Calculated properties

MACE-MPA-0 (machine-learned potential) gives Ga2SeTe2 [R-3m, No. 166] (remark: doubtful: it includes the strain energy of another functional's geometry) an enthalpy of formation of -0.25 eV atom⁻¹.